Calculated properties

Within LAK on r²SCAN geometries, an In atom (bonded to 5 O; 3.77 Å from the defect) at interstitial H (charge +1; as a hydroxyl; nearest metals In at 2.5 Å, Ga at 2.6 Å, Ga at 2.7 Å, Zn at 2.7 Å and In at 3.0 Å) in a-InGaZnO4 (remark: such values missed their lab check, which had only other elements; a learned potential made the glass) is found to have a C_Q (e²qQ/h) of ¹¹⁵In of -259 MHz.